Computed values

Calculations on neutral interstitial oxygen in Zr2Ga [I4/mcm] (24-atom cell) with DFT-PBEsol yield a density of states within about 0.4 eV of the Fermi level of 0.844 states/eV per atom.

Calculations on the (111) facet of L12 Ni3Fe (4.0 Å film) with DFT (LDA) yield a net moment of 1.1 μB/atom.